First-principles data

According to harmonic phonons in HSE06 (as a correction to r2SCAN's, with PBEsol+U's Born charges), Ca2VO3 [P-3m1] has a phonon ω_max (HSE06) of 585 cm^-1, a HSE06 rms displacement of O along one axis at 0 K of 0.0544 Å, a HSE06-calculated mean force constant of the oxygen sublattice of 146 N/m, a HSE06 rms displacement of O along one axis at 298 K of 0.071 Å and an O-projected mean phonon frequency ⟨ω⟩ from HSE06 of 385 cm^-1.